Computed values

PBE run on Ta2NbN3 (space group Cm), -2% biaxial strain in the (001) plane finished: density of states within about 0.2 eV of the Fermi level = 0.049 states/eV per atom, energy relative to the unstrained cell = 20.25 meV/atom, mean in-plane stress, positive in tension = -15.29 GPa
r2SCAN+SOC run on B2 RuTa (space group Pm-3m, no. 221) finished: density of states within about 0.2 eV of the Fermi level = 1.451 states/eV per atom
PBE run on FeB-type TiSi (space group Pnma), +3.6% biaxial strain in the (001) plane (remark: doubtful) finished: density of states within about 0.2 eV of the Fermi level = 0.331 states/eV per atom
PBEsol run on Ca2NbSnO6 (space group P4/mmm), on the lattice of Pb2NbSnO6 finished: density of states within about 0.2 eV of the Fermi level = 0.303 states/eV per atom
BLYP run on Al₂IrCo (space group P4/mmm, no. 123) finished: density of states within about 0.2 eV of the Fermi level = 0.315 states/eV per atom, mean Fermi velocity = 4.062 10⁵ m/s, spin polarisation near the Fermi level = 17.22 %, largest spin moment on one atom = 0.257 μB
PBE run on ZrTi₂VN₄ (space group P2/m, no. 10) finished: density of states within about 0.2 eV of the Fermi level = 0.398 states/eV per atom, spin polarisation near the Fermi level = -4.31 %, largest spin moment on one atom = 1.331 μB
PBEsol run on VGe₃ (space group Pm-3n, no. 223), uniaxially strained by +1.5% along [111] finished: density of states within about 0.2 eV of the Fermi level = 0.556 states/eV per atom, largest spin moment on one atom = 1.299 μB, energy relative to the unstrained cell = -0.194 meV/atom, uniaxial stress, positive in tension = -0.086 GPa
LDA run on MnRbTe₂ (space group I-4m2, no. 119), (001) biaxial strain, ε∥ = +3%, ε⊥ = 0 finished: density of states within about 0.2 eV of the Fermi level = 0.459 states/eV per atom, mean Fermi velocity = 3.609 10⁵ m/s, spin polarisation near the Fermi level = 98.66 %, largest spin moment on one atom = 3.968 μB, mean in-plane stress, positive in tension = 1.918 GPa
PBEsol run on CoTiSi (space group P-62m, no. 189), [1-100] axis strained by +2%, remaining dimensions unchanged finished: density of states within about 0.2 eV of the Fermi level = 0.774 states/eV per atom, energy relative to the unstrained cell = 4.790 meV/atom, uniaxial stress, positive in tension = 6.220 GPa
PW91 run on NbTiPb₂O₆ (space group P4/mmm, no. 123), uniaxially strained by -4.5% along [110] finished: density of states within about 0.2 eV of the Fermi level = 0.246 states/eV per atom, uniaxial stress, positive in tension = -8.523 GPa
PW91 run on Sr2TiNbO6 (space group I4/m) finished: density of states within about 0.2 eV of the Fermi level = 0.214 states/eV per atom
PBEsol run on Cd₂SnSe₂Te (space group P3m1, no. 156) finished: density of states within about 0.2 eV of the Fermi level = 0.143 states/eV per atom
PBEsol run on VTa₃Se₈, 2D form finished: density of states within about 0.2 eV of the Fermi level = 0.398 states/eV per atom, spin polarisation near the Fermi level = -13.91 %
PBE+D3 run on Ga₂SeTe₂ (space group R-3m, no. 166) finished: density of states within about 0.2 eV of the Fermi level = 0.388 states/eV per atom
r2SCAN run on BiInCu₃Pd (space group P-6m2, no. 187) finished: density of states within about 0.2 eV of the Fermi level = 0.318 states/eV per atom
PBE run on BiSr (space group Cmcm, no. 63), under 6 GPa pressure finished: density of states within about 0.2 eV of the Fermi level = 0.607 states/eV per atom, mean Fermi velocity = 4.772 10⁵ m/s
PBE run on TaW2Mo3 (space group Pm), -1.5% uniaxial strain along [100] finished: density of states within about 0.2 eV of the Fermi level = 0.449 states/eV per atom
PBEsol run on ScNbN2I2 (space group P-6m2) (remark: doubtful: the average over energy may be far from the value at the Fermi level itself, and can even change the other way) finished: density of states within about 0.2 eV of the Fermi level = 0.611 states/eV per atom
LDA run on Mo₂Ru (space group P-3m1, no. 164) finished: density of states within about 0.2 eV of the Fermi level = 1.318 states/eV per atom, mean Fermi velocity = 4.029 10⁵ m/s
PBEsol run on Pb₂Pd (space group I4/mcm, no. 140), under 0.5 GPa pressure finished: density of states within about 0.2 eV of the Fermi level = 0.487 states/eV per atom, melting point = 782.2 K [observed: Pb2Pd (I4/mcm) at ambient pressure: melting point 454 °C]
SCAN run on MoNi3 (space group Pmmn) finished: density of states within about 0.2 eV of the Fermi level = 0.726 states/eV per atom
PBE run on Ni₂PdRuSi₄ (space group Pm, no. 6) finished: density of states within about 0.2 eV of the Fermi level = 0.247 states/eV per atom
r2SCAN run on MoTiBa₂S₆ (space group P-3m1, no. 164) finished: density of states within about 0.2 eV of the Fermi level = 0.372 states/eV per atom
r2SCAN+rVV10 run on rock-salt SnSb (space group Fm-3m, no. 225), +2.4% (001) biaxial strain finished: density of states within about 0.2 eV of the Fermi level = 0.409 states/eV per atom, mean Fermi velocity = 13.88 10⁵ m/s, energy relative to the unstrained cell = 14.87 meV/atom, mean in-plane stress, positive in tension = 3.276 GPa
PBE run on AlCo₂Mo (space group Fm-3m, no. 225) finished: density of states within about 0.2 eV of the Fermi level = 0.852 states/eV per atom, mean Fermi velocity = 2.495 10⁵ m/s, spin polarisation near the Fermi level = 33.11 %, largest spin moment on one atom = 1.128 μB
PBE run on NiPtCoRu (space group Pmmm, no. 47) finished: density of states within about 0.2 eV of the Fermi level = 1.560 states/eV per atom, mean Fermi velocity = 2.641 10⁵ m/s, spin polarisation near the Fermi level = -4.38 %, largest spin moment on one atom = 1.595 μB
revPBE run on Bi₂Ni₂BaO (space group P4/mmm, no. 123) (remark: doubtful) finished: density of states within about 0.2 eV of the Fermi level = 0.668 states/eV per atom
PBEsol run on FeCo2Ni4Au (space group Pmm2), -1% biaxial strain in the (100) plane finished: density of states within about 0.2 eV of the Fermi level = 1.016 states/eV per atom, spin polarisation near the Fermi level = -68.21 %, largest spin moment on one atom = 2.645 μB, energy relative to the unstrained cell = 1.921 meV/atom, mean in-plane stress, positive in tension = -2.751 GPa
PBEsol run on Hg₃Sb₂ (space group Pn-3m, no. 224) (remark: doubtful) finished: density of states within about 0.2 eV of the Fermi level = 0.449 states/eV per atom
PBE run on MnPdCoFe (space group Pmmm, no. 47) finished: density of states within about 0.2 eV of the Fermi level = 0.831 states/eV per atom, mean Fermi velocity = 3.035 10⁵ m/s, spin polarisation near the Fermi level = -57.27 %, largest spin moment on one atom = 3.455 μB
TPSS run on Co₃ZnC (space group Pm-3m, no. 221) finished: density of states within about 0.2 eV of the Fermi level = 0.562 states/eV per atom, spin polarisation near the Fermi level = -54.63 %, largest spin moment on one atom = 0.404 μB
r2SCAN run on MoRh (space group R-3m) finished: density of states within about 0.2 eV of the Fermi level = 0.857 states/eV per atom, mean Fermi velocity = 6.288 10⁵ m/s